Relaxed structures from a DFT study of F on C's site at the C core of the 90° Shockley partial in SiC (F-43m)

They can include metastable forms and reference structures, such as a clean host or a free molecule. Learned potentials proposed many of the starting structures, and made any amorphous part.

The defect in the perfect supercell (C287FSi288, net moment 0.3 μB), relaxed in r2SCAN:
576
Lattice="16.0065 -15.0911 0 16.0065 15.0911 0 0 0 12.3218" pbc="T T T"
C 16.008 -13.203 0
Si 17.788 -12.575 0.001
C 12.449 -10.689 0
C 17.786 -10.689 0
Si 14.229 -10.059 0
Si 19.564 -10.062 0.001
C 8.892 -8.174 0
C 14.228 -8.174 0
C 19.563 -8.174 0
Si 21.338 -7.55 0.003
Si 10.671 -7.545 0
Si 16.006 -7.545 0
C 10.671 -5.66 0
C 16.006 -5.659 0
C 21.342 -5.66 0.001
Si 7.115 -5.03 0
Si 12.449 -5.031 0
Si 17.783 -5.031 0
Si 23.113 -5.038 0.007
C 28.474 -3.154 0.025
C 7.115 -3.144 0
C 12.449 -3.145 0
C 17.783 -3.144 -0.001
Si 3.562 -2.515 0.001
Si 8.893 -2.516 0
Si 14.226 -2.516 0
Si 19.557 -2.513 -0.001
C 3.558 -0.629 0
C 8.893 -0.63 0
C 14.227 -0.63 0
C 30.24 -0.626 0.003
Si 0.01 0.004 0.002
Si 5.337 -0.001 0
Si 10.671 -0.003 0
Si 16.004 0 -0.001
Si 21.334 0.005 -0.001
Si 26.683 0.011 0.007
C 5.336 1.885 0
C 10.671 1.884 0
C 16.006 1.886 0
C 26.678 1.887 0
Si 7.115 2.511 0.001
Si 12.45 2.51 0.001
Si 17.783 2.516 -0.001
Si 28.459 2.52 0.002
C 7.113 4.399 0.001
C 12.45 4.398 0.002
C 17.784 4.402 0
C 23.12 4.403 -0.001
Si 8.891 5.019 0.003
Si 14.229 5.027 0.001
Si 19.562 5.032 0
Si 24.898 5.032 -0.001
C 8.892 6.911 0.004
C 14.229 6.916 0.002
C 19.563 6.918 0
Si 10.678 7.51 0.009
Si 16.009 7.544 0.001
Si 21.342 7.547 0
C 10.688 9.415 0.027
C 16.008 9.432 0.002
C 21.342 9.432 0
Si 12.465 10.048 0.01
Si 17.789 10.061 0.001
C 17.789 11.947 0.001
Si 14.262 12.583 0.008
Si 24.759 -2.419 0.256
Si 15.12 -12.574 1.541
C 15.117 -10.689 1.54
C 20.453 -10.689 1.541
Si 11.56 -10.058 1.541
Si 16.896 -10.06 1.54
C 11.56 -8.174 1.54
C 16.895 -8.174 1.54
C 22.231 -8.175 1.541
Si 8.003 -7.544 1.54
Si 13.338 -7.545 1.54
Si 18.672 -7.546 1.541
C 8.003 -5.659 1.54
C 13.338 -5.66 1.54
C 18.673 -5.66 1.54
C 24.012 -5.658 1.54
Si 9.782 -5.03 1.54
Si 15.116 -5.03 1.54
Si 20.447 -5.033 1.543
C 4.448 -3.144 1.541
C 9.782 -3.145 1.54
C 15.116 -3.145 1.54
C 20.443 -3.145 1.542
Si 6.226 -2.515 1.54
Si 11.56 -2.516 1.54
Si 16.892 -2.515 1.54
C 0.893 -0.628 1.542
C 6.226 -0.629 1.541
C 11.56 -0.63 1.54
C 16.894 -0.629 1.539
C 22.225 -0.625 1.539
C 27.567 -0.631 1.539
Si 2.672 0.001 1.541
Si 8.004 -0.002 1.541
Si 13.338 -0.002 1.54
Si 18.669 0.002 1.539
Si 29.351 0.005 1.543
C 2.669 1.887 1.541
C 8.003 1.885 1.541
C 13.339 1.884 1.541
C 18.673 1.887 1.539
C 24.007 1.895 1.541
C 29.345 1.887 1.54
Si 4.448 2.515 1.541
Si 9.782 2.51 1.541
Si 15.116 2.514 1.54
Si 20.449 2.519 1.539
Si 25.788 2.521 1.541
C 9.783 4.398 1.542
C 15.117 4.401 1.541
C 20.452 4.403 1.539
C 25.788 4.403 1.54
Si 6.224 5.027 1.541
Si 11.563 5.018 1.545
Si 16.895 5.03 1.54
Si 22.229 5.034 1.539
C 11.565 6.906 1.549
C 16.896 6.917 1.541
C 22.231 6.918 1.54
Si 8.001 7.539 1.545
Si 13.344 7.539 1.543
Si 18.675 7.546 1.541
C 13.342 9.43 1.545
C 18.675 9.432 1.541
Si 15.125 10.058 1.544
Si 20.454 10.062 1.541
C 15.128 11.946 1.548
Si 16.908 12.578 1.544
Si 25.789 -5.042 1.555
C 25.802 -3.153 1.563
Si 22.208 -2.508 1.556
Si 27.577 -2.511 1.557
Si 23.995 0.018 1.556
C 16.007 -13.205 3.081
Si 17.787 -12.575 3.081
C 12.449 -10.689 3.08
C 17.785 -10.689 3.081
Si 14.228 -10.06 3.081
Si 19.563 -10.062 3.081
C 8.892 -8.173 3.08
C 14.227 -8.175 3.08
C 19.563 -8.175 3.081
Si 10.671 -7.545 3.08
Si 16.006 -7.546 3.081
Si 21.34 -7.547 3.081
C 10.671 -5.659 3.08
C 16.005 -5.66 3.08
C 21.341 -5.659 3.08
Si 7.115 -5.03 3.08
Si 12.449 -5.031 3.081
Si 17.782 -5.031 3.08
Si 23.115 -5.034 3.084
C 7.115 -3.144 3.081
C 12.449 -3.145 3.08
C 17.779 -3.144 3.08
C 23.116 -3.145 3.081
C 28.46 -3.145 3.084
Si 3.562 -2.515 3.082
Si 8.894 -2.516 3.081
Si 14.226 -2.516 3.08
Si 19.552 -2.513 3.083
Si 24.888 -2.506 3.101
C 3.559 -0.629 3.081
C 8.893 -0.63 3.081
C 14.227 -0.63 3.08
C 19.559 -0.628 3.079
C 24.898 -0.624 3.081
C 30.236 -0.629 3.081
Si 0.004 0.002 3.081
Si 5.338 0 3.081
Si 10.671 -0.003 3.081
Si 16.004 0 3.08
Si 21.333 0.007 3.081
Si 26.678 0.005 3.084
C 5.336 1.886 3.081
C 10.672 1.885 3.081
C 16.006 1.886 3.08
C 21.339 1.89 3.079
C 26.677 1.887 3.08
Si 7.115 2.513 3.081
Si 12.451 2.51 3.082
Si 17.783 2.516 3.079
Si 23.114 2.524 3.082
Si 28.457 2.519 3.081
C 7.114 4.401 3.081
C 12.452 4.397 3.084
C 17.784 4.402 3.08
C 23.119 4.406 3.08
Si 8.893 5.026 3.082
Si 14.229 5.027 3.082
Si 19.562 5.032 3.08
Si 24.898 5.034 3.08
C 8.893 6.916 3.082
C 14.229 6.915 3.083
C 19.564 6.918 3.08
Si 10.672 7.538 3.086
Si 16.009 7.544 3.082
Si 21.342 7.548 3.08
C 10.673 9.429 3.085
C 16.009 9.431 3.083
C 21.342 9.433 3.08
Si 12.452 10.059 3.083
Si 17.789 10.06 3.082
C 17.789 11.947 3.083
Si 14.235 12.577 3.085
Si 15.119 -12.574 4.62
C 15.117 -10.689 4.621
C 20.453 -10.69 4.621
Si 11.56 -10.059 4.62
Si 16.896 -10.06 4.621
C 11.56 -8.174 4.621
C 16.895 -8.175 4.621
C 22.231 -8.174 4.621
Si 8.003 -7.544 4.62
Si 13.338 -7.545 4.621
Si 18.672 -7.546 4.621
C 8.003 -5.659 4.621
C 13.338 -5.66 4.621
C 18.673 -5.659 4.62
C 24.01 -5.66 4.621
Si 9.782 -5.03 4.621
Si 15.115 -5.031 4.62
Si 20.448 -5.03 4.62
Si 25.786 -5.034 4.624
C 4.449 -3.144 4.621
C 9.782 -3.144 4.621
C 15.114 -3.145 4.621
C 20.447 -3.143 4.619
C 25.79 -3.145 4.621
Si 6.227 -2.515 4.621
Si 11.56 -2.516 4.621
Si 16.889 -2.515 4.62
Si 22.219 -2.512 4.619
Si 27.57 -2.512 4.622
C 0.89 -0.629 4.621
C 6.226 -0.629 4.621
C 11.56 -0.63 4.621
C 16.892 -0.629 4.62
C 22.227 -0.626 4.617
C 27.567 -0.629 4.62
Si 2.671 0.001 4.621
Si 8.004 -0.001 4.621
Si 13.338 -0.002 4.621
Si 18.667 0.003 4.619
Si 24.002 0.011 4.617
Si 29.348 0.002 4.621
C 2.668 1.887 4.621
C 8.004 1.886 4.621
C 13.339 1.883 4.621
C 18.672 1.888 4.62
C 24.007 1.892 4.618
C 29.345 1.887 4.62
Si 4.447 2.515 4.621
Si 9.782 2.513 4.622
Si 15.117 2.514 4.621
Si 20.447 2.52 4.619
Si 25.786 2.52 4.62
C 9.783 4.401 4.621
C 15.118 4.401 4.622
C 20.451 4.404 4.62
C 25.788 4.403 4.62
Si 6.224 5.029 4.621
Si 11.561 5.026 4.622
Si 16.896 5.03 4.621
Si 22.228 5.036 4.62
C 11.562 6.915 4.623
C 16.897 6.916 4.622
C 22.231 6.92 4.62
Si 8.002 7.542 4.621
Si 13.34 7.544 4.623
Si 18.675 7.546 4.621
C 13.339 9.432 4.623
C 18.676 9.432 4.622
Si 15.12 10.06 4.622
Si 20.455 10.061 4.621
C 15.119 11.947 4.623
Si 16.9 12.577 4.622
Si 24.887 -2.507 6.138
C 16.007 -13.204 6.161
Si 17.787 -12.575 6.161
C 12.449 -10.689 6.161
C 17.785 -10.69 6.161
Si 14.229 -10.06 6.161
Si 19.564 -10.061 6.161
C 8.892 -8.173 6.161
C 14.228 -8.175 6.161
C 19.563 -8.174 6.161
Si 10.671 -7.544 6.161
Si 16.006 -7.546 6.161
Si 21.34 -7.548 6.16
C 10.671 -5.659 6.161
C 16.005 -5.66 6.161
C 21.34 -5.659 6.16
Si 7.115 -5.03 6.161
Si 12.449 -5.031 6.161
Si 17.782 -5.031 6.16
Si 23.115 -5.031 6.156
C 7.115 -3.144 6.161
C 12.449 -3.145 6.161
C 17.78 -3.144 6.159
C 23.114 -3.143 6.154
C 28.456 -3.144 6.163
Si 3.562 -2.515 6.161
Si 8.893 -2.516 6.161
Si 14.226 -2.516 6.161
Si 19.552 -2.513 6.156
C 3.559 -0.628 6.161
C 8.893 -0.63 6.161
C 14.227 -0.63 6.161
C 19.558 -0.627 6.158
C 24.895 -0.623 6.153
C 30.235 -0.629 6.161
Si 0.004 0.001 6.161
Si 5.338 -0.001 6.161
Si 10.672 -0.002 6.161
Si 16.004 0 6.161
Si 21.331 0.007 6.154
Si 26.677 0.007 6.155
C 5.336 1.886 6.161
C 10.672 1.885 6.161
C 16.006 1.886 6.161
C 21.339 1.891 6.158
C 26.677 1.888 6.16
Si 7.115 2.513 6.161
Si 12.45 2.511 6.161
Si 17.783 2.516 6.16
Si 23.114 2.526 6.155
Si 28.457 2.518 6.16
C 7.114 4.401 6.161
C 12.451 4.398 6.161
C 17.785 4.402 6.161
C 23.118 4.407 6.159
Si 8.892 5.026 6.161
Si 14.23 5.028 6.161
Si 19.563 5.032 6.161
Si 24.898 5.034 6.16
C 8.893 6.916 6.161
C 14.229 6.916 6.162
C 19.563 6.918 6.161
Si 10.671 7.541 6.16
Si 16.009 7.544 6.161
Si 21.342 7.547 6.161
C 10.671 9.432 6.164
C 16.008 9.431 6.162
C 21.343 9.433 6.161
Si 12.451 10.059 6.164
Si 17.788 10.061 6.161
C 17.789 11.947 6.16
Si 14.233 12.578 6.16
Si 15.119 -12.574 7.701
C 15.117 -10.689 7.701
C 20.453 -10.689 7.701
Si 11.56 -10.058 7.701
Si 16.896 -10.06 7.701
C 11.56 -8.174 7.701
C 16.895 -8.174 7.701
C 22.231 -8.174 7.701
Si 8.003 -7.544 7.701
Si 13.338 -7.545 7.701
Si 18.672 -7.546 7.701
C 8.003 -5.659 7.701
C 13.338 -5.66 7.701
C 18.673 -5.66 7.701
C 24.009 -5.658 7.701
Si 9.782 -5.03 7.701
Si 15.116 -5.03 7.701
Si 20.447 -5.032 7.698
Si 25.782 -5.032 7.691
C 4.448 -3.144 7.701
C 9.782 -3.145 7.701
C 15.116 -3.145 7.701
C 20.441 -3.144 7.696
C 25.784 -3.14 7.682
Si 6.227 -2.516 7.701
Si 11.56 -2.516 7.702
Si 16.891 -2.515 7.701
Si 22.204 -2.507 7.678
Si 27.567 -2.508 7.69
C 0.892 -0.628 7.701
C 6.226 -0.629 7.701
C 11.56 -0.63 7.701
C 16.894 -0.629 7.701
C 22.223 -0.623 7.694
C 27.566 -0.628 7.7
Si 2.672 0.001 7.701
Si 8.004 -0.001 7.701
Si 13.338 -0.002 7.701
Si 18.669 0.002 7.699
Si 23.992 0.025 7.677
Si 29.35 0.005 7.697
C 2.669 1.887 7.701
C 8.004 1.885 7.701
C 13.339 1.885 7.701
C 18.673 1.887 7.7
C 24.005 1.899 7.695
C 29.345 1.887 7.701
Si 4.448 2.515 7.701
Si 9.782 2.511 7.701
Si 15.116 2.514 7.701
Si 20.449 2.519 7.699
Si 25.787 2.522 7.697
C 9.783 4.399 7.701
C 15.117 4.401 7.702
C 20.452 4.403 7.701
C 25.788 4.404 7.701
Si 6.224 5.028 7.701
Si 11.562 5.021 7.7
Si 16.896 5.03 7.701
Si 22.229 5.034 7.7
C 11.564 6.911 7.698
C 16.896 6.917 7.702
C 22.231 6.918 7.701
Si 8 7.54 7.699
Si 13.343 7.541 7.701
Si 18.675 7.546 7.702
C 13.34 9.431 7.703
C 18.675 9.432 7.702
Si 15.123 10.058 7.702
Si 20.454 10.062 7.702
C 15.125 11.946 7.697
Si 16.906 12.578 7.699
Si 24.783 -2.429 9.043
C 16.009 -13.203 9.241
Si 17.788 -12.575 9.241
C 12.449 -10.689 9.241
C 17.785 -10.689 9.241
Si 14.229 -10.059 9.241
Si 19.563 -10.062 9.241
C 8.892 -8.174 9.242
C 14.228 -8.174 9.241
C 19.563 -8.174 9.242
Si 10.671 -7.545 9.241
Si 16.006 -7.545 9.242
Si 21.34 -7.548 9.24
C 10.671 -5.66 9.242
C 16.006 -5.659 9.242
C 21.342 -5.658 9.241
Si 7.115 -5.03 9.241
Si 12.449 -5.03 9.242
Si 17.783 -5.03 9.241
Si 23.111 -5.033 9.23
C 28.465 -3.15 9.226
C 7.115 -3.144 9.242
C 12.449 -3.145 9.242
C 17.782 -3.144 9.241
C 23.102 -3.14 9.226
Si 3.562 -2.515 9.241
Si 8.893 -2.516 9.242
Si 14.226 -2.516 9.241
Si 19.555 -2.513 9.24
C 3.559 -0.629 9.242
C 8.893 -0.63 9.242
C 14.227 -0.63 9.241
C 19.561 -0.628 9.24
C 24.888 -0.608 9.223
C 30.239 -0.625 9.239
Si 0.009 0.005 9.24
Si 5.338 -0.001 9.242
Si 10.671 -0.003 9.241
Si 16.004 0 9.241
Si 21.334 0.006 9.236
Si 26.676 0.01 9.229
C 5.336 1.886 9.242
C 10.671 1.885 9.242
C 16.006 1.886 9.241
C 21.34 1.889 9.24
C 26.677 1.887 9.24
Si 7.114 2.511 9.241
Si 12.45 2.511 9.242
Si 17.783 2.516 9.241
Si 23.116 2.522 9.239
Si 28.458 2.52 9.239
C 7.113 4.399 9.242
C 12.451 4.398 9.241
C 17.784 4.402 9.241
C 23.12 4.404 9.241
Si 8.892 5.021 9.24
Si 14.229 5.027 9.242
Si 19.562 5.032 9.241
Si 24.899 5.033 9.241
C 8.891 6.912 9.239
C 14.229 6.916 9.242
C 19.563 6.918 9.242
Si 10.675 7.516 9.236
Si 16.009 7.544 9.242
Si 21.342 7.547 9.242
C 10.68 9.427 9.228
C 16.008 9.431 9.242
C 21.342 9.433 9.242
Si 12.462 10.053 9.241
Si 17.789 10.061 9.242
C 17.788 11.948 9.241
Si 14.258 12.582 9.235
F 25.608 -2.992 10.462
Si 15.124 -12.569 10.781
C 15.119 -10.687 10.782
C 20.451 -10.692 10.782
Si 11.56 -10.059 10.781
Si 16.897 -10.059 10.782
C 11.56 -8.175 10.782
C 16.896 -8.173 10.782
C 22.225 -8.181 10.783
Si 8.003 -7.544 10.781
Si 13.338 -7.545 10.782
Si 18.673 -7.545 10.782
C 8.003 -5.659 10.782
C 13.338 -5.66 10.782
C 18.675 -5.658 10.782
C 23.992 -5.665 10.781
Si 25.794 -5.34 10.796
Si 9.782 -5.03 10.782
Si 15.116 -5.031 10.781
Si 20.451 -5.03 10.781
C 4.448 -3.144 10.782
C 9.782 -3.145 10.782
C 15.116 -3.144 10.781
C 20.452 -3.143 10.78
Si 6.227 -2.515 10.782
Si 11.56 -2.516 10.781
Si 16.892 -2.515 10.781
Si 22.217 -2.508 10.774
Si 27.863 -2.417 10.791
C 0.892 -0.628 10.782
C 6.226 -0.629 10.782
C 11.56 -0.63 10.782
C 16.894 -0.629 10.781
C 22.23 -0.628 10.779
C 27.566 -0.61 10.78
Si 2.672 0.001 10.782
Si 8.004 -0.002 10.782
Si 13.338 -0.002 10.782
Si 18.669 0.002 10.78
Si 23.997 0.011 10.772
Si 29.37 0.018 10.782
C 2.668 1.886 10.782
C 8.003 1.885 10.782
C 13.339 1.885 10.782
C 18.673 1.887 10.781
C 24.009 1.887 10.78
C 29.349 1.895 10.782
Si 4.447 2.513 10.782
Si 9.782 2.51 10.782
Si 15.116 2.514 10.781
Si 20.449 2.519 10.78
Si 25.788 2.517 10.781
C 9.782 4.399 10.782
C 15.117 4.401 10.782
C 20.452 4.403 10.781
C 25.788 4.401 10.781
Si 6.222 5.022 10.783
Si 11.563 5.019 10.782
Si 16.895 5.03 10.782
Si 22.229 5.034 10.781
C 11.564 6.91 10.783
C 16.896 6.917 10.782
C 22.231 6.918 10.781
Si 7.995 7.516 10.781
Si 13.344 7.539 10.784
Si 18.675 7.546 10.782
C 13.339 9.432 10.784
C 18.675 9.432 10.782
Si 15.126 10.058 10.783
Si 20.454 10.061 10.782
C 15.124 11.946 10.783
Si 16.907 12.577 10.782
C 23.101 -3.15 12.319
C 19.561 -0.628 12.32
C 24.899 -0.611 12.318
C 21.341 1.888 12.32
Si 23.116 2.521 12.321
